Calculations on BaCaAg2As2 (P-3m1) with rSCAN (remark: doubtful: it includes the strain energy of another functional's geometry) yield an energy of formation of -0.88 eV/atom.
Calculations on tetragonal TiCo2Al5 (I4/mmm, No. 139) with RPA@r²SCAN yield an energy of formation of -0.45 eV/atom.
Calculations on hexagonal Ru7Ge3Si (P-6m2, No. 187) with MACE-MPA-0 (machine-learned potential) yield an energy of formation of -0.05 eV/atom.
With r2SCAN, we obtain for monoclinic Zr3PdSi3 (C2/m, No. 12) an energy of formation of -0.98 eV/atom.
Calculations on Ba2UAg2S5 (C2/m) with PET-OMat-S+D3(BJ) (machine-learned potential) yield an energy of formation of -1.42 eV/atom.
Calculations on hexagonal Sc2GeN (P63/mmc, No. 194) with MACE-MPA-0 (machine-learned potential) yield an energy of formation of -1.32 eV/atom.
Calculations on CdGd3O (R-3m) with SevenNet-0 (machine-learned potential) yield an energy of formation of -1.33 eV/atom.
With PET-OMat-S (machine-learned potential), we obtain for Hf2FeCd (P4/mmm) an energy of formation of -0.13 eV/atom.
With N12, we obtain for tetragonal PbZn4S5 (I4/mmm, No. 139) an energy of formation of -0.32 eV/atom.
Calculations on tetragonal Sr2RuPbO6 (P4/mmm, No. 123) with LDA (remark: doubtful: it includes the strain energy of another functional's geometry) yield an energy of formation of -1.94 eV/atom.
With r2SCAN, we obtain for monoclinic LuBiO4 (P21/c, No. 14) an energy of formation of -2.18 eV/atom.
Calculations on cubic ordered CoSi1.5Ge0.5 (Pn-3m, No. 224) with r2SCAN yield an energy of formation of -0.29 eV/atom.
Calculations on tetragonal Pt5SnSb (P4/mmm, No. 123) with SevenNet-l3i5 (machine-learned potential) yield an energy of formation of -0.34 eV/atom.
With LDA, we obtain for tetragonal BeHgGe2P4 (I-4, No. 82) (remark: doubtful: it includes the strain energy of another functional's geometry) an energy of formation of -0.11 eV/atom.
Calculations on trigonal Ni7Pd2 (P-31m, No. 162) with GAM yield an energy of formation of 0.06 eV/atom.
Calculations on trigonal CaMg2AsSb (P3m1, No. 156) with LDA (remark: doubtful: it includes the strain energy of another functional's geometry) yield an energy of formation of -0.85 eV/atom.
Calculations on monoclinic Pb2CaB2Se6 (C2/m, No. 12) with HSE06 yield an energy of formation of -0.59 eV/atom.
Calculations on Ta3Zr3VBi2 (P-62m) with r²SCAN+SOC yield an energy of formation of -0.07 eV/atom.
With PBEsol, we obtain for cubic LaYMn2Al6 (Fm-3m, No. 225) an energy of formation of -0.28 eV/atom.
Calculations on monoclinic Au2InSeS2 (Cc, No. 9) with PET-OMAD-S (machine-learned potential) yield an energy of formation of -0.18 eV/atom.
Calculations on rhombohedral SbInSeTe2 (R3m, No. 160) with rev-vdW-DF2 yield an energy of formation of -0.25 eV/atom.
With SCAN+rVV10, we obtain for cubic VNi7 (Fm-3m, No. 225) (remark: doubtful: it includes the strain energy of another functional's geometry) an energy of formation of -0.05 eV/atom.
Calculations on tetragonal Hf2Pd2GaBi (P-4m2, No. 115) with PBEsol yield an energy of formation of -0.56 eV/atom.
Calculations on monoclinic NbMo3 (P21/m, No. 11) with LDA (remark: doubtful: it includes the strain energy of another functional's geometry) yield an energy of formation of 0.29 eV/atom.